First-principles data

orthorhombic ZnIr2YLa in Pmmn, #59; BEEF-vdW; electronic density of states near the Fermi level (within about 0.4 eV): 0.589 states/eV per atom
tetragonal FeZrC2 in P4/nmm, #129; r2SCAN; atomic volume: 10.1 Å3/atom